Simulation summary

trigonal ordered In0.75Al0.25P0.25Sb0.75 (#156) | PET-MAD-S 1.6 (machine-learned potential) | E_f: -0.20 eV/atom
orthorhombic MgZnGeO4 (#74) | PBEsol | calculated smallest valence-to-conduction band gap at the same k-point: 2.322 eV